We ran HSE06 + spin-orbit coupling on holes in tetragonal Ba4Zr3TiO12 (space group #123) and found that its absolute Seebeck coefficient S(T = 600 K) at doping level N = 1e+18 cm⁻³ is 808 μV K⁻¹, its absolute Seebeck coefficient S(T = 600 K) at doping level N = 1e+19 cm⁻³ is 610 μV K⁻¹, its absolute Seebeck coefficient S(T = 600 K) at doping level N = 1e+20 cm⁻³ is 411 μV K⁻¹ and its absolute Seebeck coefficient S(T = 600 K) at doping level N = 1e+21 cm⁻³ is 215 μV K⁻¹. We ran r2SCAN + spin-orbit coupling on holes in orthorhombic Cu2GeSe3 (space group Imm2) (remark: The undoped crystal's own electrons and holes change the coefficient by 10 μV/K or more up to 10²¹ per cm³ at 300 K, up to 10²¹ at 600 K and up to 10²¹ at 900 K, and the second set's often at heavier doping and lower temperature too. Those values, of which some even have their sign reversed, hang on the overlap, and on giving electrons and holes the same relaxation time. r2SCAN can close a real gap) and found that its absolute Seebeck coefficient S(T = 600 K) at doping level N = 1e+18 cm⁻³ is -8 μV K⁻¹, its absolute Seebeck coefficient S(T = 600 K) at doping level N = 1e+19 cm⁻³ is -7 μV K⁻¹, its absolute Seebeck coefficient S(T = 600 K) at doping level N = 1e+20 cm⁻³ is 1 μV K⁻¹ and its absolute Seebeck coefficient S(T = 600 K) at doping level N = 1e+21 cm⁻³ is 46 μV K⁻¹. When holes in orthorhombic Ga5P3Se3 (space group #25) is calculated with r2SCAN + spin-orbit coupling (remark: The undoped crystal's own electrons and holes change the coefficient by 10 μV/K or more up to 10¹⁸ per cm³ at 900 K, and the second set's often at heavier doping and lower temperature too. Those values hang on the gap, and on giving electrons and holes the same relaxation time. r2SCAN usually makes a gap too narrow. HSE06 gives these bands a gap of 1.58 eV), the absolute Seebeck coefficient S(T = 600 K) at doping level N = 1e+18 cm⁻³ is 593 μV K⁻¹, the absolute Seebeck coefficient S(T = 600 K) at doping level N = 1e+19 cm⁻³ is 395 μV K⁻¹, the absolute Seebeck coefficient S(T = 600 K) at doping level N = 1e+20 cm⁻³ is 200 μV K⁻¹ and the absolute Seebeck coefficient S(T = 600 K) at doping level N = 1e+21 cm⁻³ is 47 μV K⁻¹. When electrons in AgGaGeSe4 (space group I-4) is calculated with HSE06 + spin-orbit coupling, the absolute Seebeck coefficient S(T = 600 K) at doping level N = 1e+18 cm⁻³ is -379 μV K⁻¹, the absolute Seebeck coefficient S(T = 600 K) at doping level N = 1e+19 cm⁻³ is -194 μV K⁻¹ and the absolute Seebeck coefficient S(T = 600 K) at doping level N = 1e+20 cm⁻³ is -91 μV K⁻¹. We ran r2SCAN + spin-orbit coupling on electrons in 2H-MoTe2 (remark: The undoped crystal's own electrons and holes change the coefficient by 10 μV/K or more up to 10¹⁹ per cm³ at 900 K, and the second set's often at heavier doping and lower temperature too. Those values hang on the gap, and on giving electrons and holes the same relaxation time. r2SCAN usually makes a gap too narrow. HSE06 gives these bands a gap of 1.15 eV) and found that its absolute Seebeck coefficient S(T = 600 K) at doping level N = 1e+18 cm⁻³ is -692 μV K⁻¹, its absolute Seebeck coefficient S(T = 600 K) at doping level N = 1e+19 cm⁻³ is -497 μV K⁻¹, its absolute Seebeck coefficient S(T = 600 K) at doping level N = 1e+20 cm⁻³ is -303 μV K⁻¹ and its absolute Seebeck coefficient S(T = 600 K) at doping level N = 1e+21 cm⁻³ is -131 μV K⁻¹. We ran r2SCAN + spin-orbit coupling on electrons in tetragonal SrPdF4 (space group #140) and found that its absolute Seebeck coefficient S(T = 600 K) at doping level N = 1e+18 cm⁻³ is -753 μV K⁻¹, its absolute Seebeck coefficient S(T = 600 K) at doping level N = 1e+19 cm⁻³ is -555 μV K⁻¹, its absolute Seebeck coefficient S(T = 600 K) at doping level N = 1e+20 cm⁻³ is -358 μV K⁻¹ and its absolute Seebeck coefficient S(T = 600 K) at doping level N = 1e+21 cm⁻³ is -171 μV K⁻¹. When holes in Ba3MoO6 (space group P21/c) is calculated with HSE06 + spin-orbit coupling (remark: The holes are so heavy that they may hop rather than move in bands, which the calculation assumes), the absolute Seebeck coefficient S(T = 600 K) at doping level N = 1e+18 cm⁻³ is 801 μV K⁻¹, the absolute Seebeck coefficient S(T = 600 K) at doping level N = 1e+19 cm⁻³ is 603 μV K⁻¹, the absolute Seebeck coefficient S(T = 600 K) at doping level N = 1e+20 cm⁻³ is 404 μV K⁻¹ and the absolute Seebeck coefficient S(T = 600 K) at doping level N = 1e+21 cm⁻³ is 205 μV K⁻¹. When holes in rhombohedral TlSmS2 (space group #166) is calculated with hybrid DFT (HSE06), the absolute Seebeck coefficient S(T = 600 K) at doping level N = 1e+18 cm⁻³ is 450 μV K⁻¹, the absolute Seebeck coefficient S(T = 600 K) at doping level N = 1e+19 cm⁻³ is 257 μV K⁻¹ and the absolute Seebeck coefficient S(T = 600 K) at doping level N = 1e+20 cm⁻³ is 99 μV K⁻¹. We ran r2SCAN + spin-orbit coupling on electrons in NdOCl (space group P4/nmm) and found that its absolute Seebeck coefficient S(T = 600 K) at doping level N = 1e+18 cm⁻³ is -501 μV K⁻¹, its absolute Seebeck coefficient S(T = 600 K) at doping level N = 1e+19 cm⁻³ is -305 μV K⁻¹, its absolute Seebeck coefficient S(T = 600 K) at doping level N = 1e+20 cm⁻³ is -130 μV K⁻¹ and its absolute Seebeck coefficient S(T = 600 K) at doping level N = 1e+21 cm⁻³ is -78 μV K⁻¹. We ran HSE06 + spin-orbit coupling on holes in LiBeP (space group P4/nmm) and found that its absolute Seebeck coefficient S(T = 600 K) at doping level N = 1e+18 cm⁻³ is 642 μV K⁻¹, its absolute Seebeck coefficient S(T = 600 K) at doping level N = 1e+19 cm⁻³ is 444 μV K⁻¹, its absolute Seebeck coefficient S(T = 600 K) at doping level N = 1e+20 cm⁻³ is 248 μV K⁻¹ and its absolute Seebeck coefficient S(T = 600 K) at doping level N = 1e+21 cm⁻³ is 83 μV K⁻¹. We ran HSE06 + spin-orbit coupling on holes in Mg6Bi2PN (space group Fm-3m) and found that its absolute Seebeck coefficient S(T = 600 K) at doping level N = 1e+18 cm⁻³ is 475 μV K⁻¹, its absolute Seebeck coefficient S(T = 600 K) at doping level N = 1e+19 cm⁻³ is 285 μV K⁻¹, its absolute Seebeck coefficient S(T = 600 K) at doping level N = 1e+20 cm⁻³ is 126 μV K⁻¹ and its absolute Seebeck coefficient S(T = 600 K) at doping level N = 1e+21 cm⁻³ is 74 μV K⁻¹. When electrons in tetragonal Cu2GaAlTe4 (space group #121) is calculated with r2SCAN + spin-orbit coupling (remark: The undoped crystal's own electrons and holes change the coefficient by 10 μV/K or more up to 10¹⁸ per cm³ at 600 K and up to 10¹⁹ at 900 K, and the second set's often at heavier doping and lower temperature too. Those values hang on the gap, and on giving electrons and holes the same relaxation time. r2SCAN usually makes a gap too narrow. HSE06 gives these bands a gap of 0.88 eV), the absolute Seebeck coefficient S(T = 600 K) at doping level N = 1e+18 cm⁻³ is -341 μV K⁻¹, the absolute Seebeck coefficient S(T = 600 K) at doping level N = 1e+19 cm⁻³ is -268 μV K⁻¹ and the absolute Seebeck coefficient S(T = 600 K) at doping level N = 1e+20 cm⁻³ is -113 μV K⁻¹. We ran HSE06 + spin-orbit coupling on electrons in triclinic Ca3SiO4Br2 (space group #2) and found that its absolute Seebeck coefficient S(T = 600 K) at doping level N = 1e+18 cm⁻³ is -461 μV K⁻¹, its absolute Seebeck coefficient S(T = 600 K) at doping level N = 1e+19 cm⁻³ is -266 μV K⁻¹ and its absolute Seebeck coefficient S(T = 600 K) at doping level N = 1e+20 cm⁻³ is -106 μV K⁻¹. When holes in rhombohedral Ba2CdB6O12 (space group #148) is calculated with HSE06 + spin-orbit coupling, the absolute Seebeck coefficient S(T = 600 K) at doping level N = 1e+18 cm⁻³ is 776 μV K⁻¹, the absolute Seebeck coefficient S(T = 600 K) at doping level N = 1e+19 cm⁻³ is 578 μV K⁻¹, the absolute Seebeck coefficient S(T = 600 K) at doping level N = 1e+20 cm⁻³ is 379 μV K⁻¹ and the absolute Seebeck coefficient S(T = 600 K) at doping level N = 1e+21 cm⁻³ is 180 μV K⁻¹. We ran HSE06 + spin-orbit coupling on electrons in trigonal Cd2TeSe (space group #156) and found that its absolute Seebeck coefficient S(T = 600 K) at doping level N = 1e+18 cm⁻³ is -307 μV K⁻¹, its absolute Seebeck coefficient S(T = 600 K) at doping level N = 1e+19 cm⁻³ is -135 μV K⁻¹ and its absolute Seebeck coefficient S(T = 600 K) at doping level N = 1e+20 cm⁻³ is -43 μV K⁻¹. We ran r2SCAN + spin-orbit coupling on electrons in type-II clathrate Ge (space group Fd-3m) (remark: The undoped crystal's own electrons and holes change the coefficient by 10 μV/K or more up to 10¹⁸ per cm³ at 900 K, and the second set's often at heavier doping and lower temperature too. Those values hang on the gap, and on giving electrons and holes the same relaxation time. r2SCAN usually makes a gap too narrow. In the DFT code and without spin-orbit coupling, HSE06 gives these bands a gap of 1.43 eV) and found that its absolute Seebeck coefficient S(T = 600 K) at doping level N = 1e+18 cm⁻³ is -491 μV K⁻¹, its absolute Seebeck coefficient S(T = 600 K) at doping level N = 1e+19 cm⁻³ is -296 μV K⁻¹ and its absolute Seebeck coefficient S(T = 600 K) at doping level N = 1e+20 cm⁻³ is -123 μV K⁻¹. When holes in double perovskite Sr2ScNbO6 (space group #14) is calculated with r2SCAN + spin-orbit coupling, the absolute Seebeck coefficient S(T = 600 K) at doping level N = 1e+18 cm⁻³ is 855 μV K⁻¹, the absolute Seebeck coefficient S(T = 600 K) at doping level N = 1e+19 cm⁻³ is 657 μV K⁻¹, the absolute Seebeck coefficient S(T = 600 K) at doping level N = 1e+20 cm⁻³ is 458 μV K⁻¹ and the absolute Seebeck coefficient S(T = 600 K) at doping level N = 1e+21 cm⁻³ is 260 μV K⁻¹. We ran HSE06 + spin-orbit coupling on electrons in orthorhombic Ag2PdO2 (space group #71) and found that its absolute Seebeck coefficient S(T = 600 K) at doping level N = 1e+18 cm⁻³ is -512 μV K⁻¹, its absolute Seebeck coefficient S(T = 600 K) at doping level N = 1e+19 cm⁻³ is -316 μV K⁻¹, its absolute Seebeck coefficient S(T = 600 K) at doping level N = 1e+20 cm⁻³ is -141 μV K⁻¹ and its absolute Seebeck coefficient S(T = 600 K) at doping level N = 1e+21 cm⁻³ is -65 μV K⁻¹. We ran HSE06 + spin-orbit coupling on electrons in tetragonal Pb4Zr3TiO12 (space group #107) and found that its absolute Seebeck coefficient S(T = 600 K) at doping level N = 1e+18 cm⁻³ is -451 μV K⁻¹, its absolute Seebeck coefficient S(T = 600 K) at doping level N = 1e+19 cm⁻³ is -257 μV K⁻¹ and its absolute Seebeck coefficient S(T = 600 K) at doping level N = 1e+20 cm⁻³ is -95 μV K⁻¹. We ran HSE06 + spin-orbit coupling on holes in zinc-blende GaAs (space group F-43m) and found that its absolute Seebeck coefficient S(T = 600 K) at doping level N = 1e+18 cm⁻³ is 542 μV K⁻¹, its absolute Seebeck coefficient S(T = 600 K) at doping level N = 1e+19 cm⁻³ is 347 μV K⁻¹, its absolute Seebeck coefficient S(T = 600 K) at doping level N = 1e+20 cm⁻³ is 174 μV K⁻¹ and its absolute Seebeck coefficient S(T = 600 K) at doping level N = 1e+21 cm⁻³ is 71 μV K⁻¹. We ran HSE06 + spin-orbit coupling on electrons in PtSiSb (space group Pbca) and found that its absolute Seebeck coefficient S(T = 600 K) at doping level N = 1e+18 cm⁻³ is 59 μV K⁻¹, its absolute Seebeck coefficient S(T = 600 K) at doping level N = 1e+19 cm⁻³ is -318 μV K⁻¹, its absolute Seebeck coefficient S(T = 600 K) at doping level N = 1e+20 cm⁻³ is -176 μV K⁻¹ and its absolute Seebeck coefficient S(T = 600 K) at doping level N = 1e+21 cm⁻³ is -83 μV K⁻¹. When holes in Fe3C-type Pt3Si is calculated with r2SCAN + spin-orbit coupling (remark: The undoped crystal's own electrons and holes change the coefficient by 10 μV/K or more up to 10²¹ per cm³ at 300 K, up to 10²¹ at 600 K and up to 10²¹ at 900 K, and the second set's often at heavier doping and lower temperature too. Those values hang on the overlap, and on giving electrons and holes the same relaxation time), the absolute Seebeck coefficient S(T = 600 K) at doping level N = 1e+18 cm⁻³ is 6 μV K⁻¹, the absolute Seebeck coefficient S(T = 600 K) at doping level N = 1e+19 cm⁻³ is 6 μV K⁻¹, the absolute Seebeck coefficient S(T = 600 K) at doping level N = 1e+20 cm⁻³ is 8 μV K⁻¹ and the absolute Seebeck coefficient S(T = 600 K) at doping level N = 1e+21 cm⁻³ is 21 μV K⁻¹. We ran r2SCAN + spin-orbit coupling on electrons in BaMgH4 (space group Cmcm) and found that its absolute Seebeck coefficient S(T = 600 K) at doping level N = 1e+18 cm⁻³ is -636 μV K⁻¹, its absolute Seebeck coefficient S(T = 600 K) at doping level N = 1e+19 cm⁻³ is -439 μV K⁻¹, its absolute Seebeck coefficient S(T = 600 K) at doping level N = 1e+20 cm⁻³ is -250 μV K⁻¹ and its absolute Seebeck coefficient S(T = 600 K) at doping level N = 1e+21 cm⁻³ is -107 μV K⁻¹. We ran r2SCAN + spin-orbit coupling on holes in orthorhombic MgCd2Se2S (space group #36) and found that its absolute Seebeck coefficient S(T = 600 K) at doping level N = 1e+18 cm⁻³ is 660 μV K⁻¹, its absolute Seebeck coefficient S(T = 600 K) at doping level N = 1e+19 cm⁻³ is 462 μV K⁻¹, its absolute Seebeck coefficient S(T = 600 K) at doping level N = 1e+20 cm⁻³ is 270 μV K⁻¹ and its absolute Seebeck coefficient S(T = 600 K) at doping level N = 1e+21 cm⁻³ is 112 μV K⁻¹.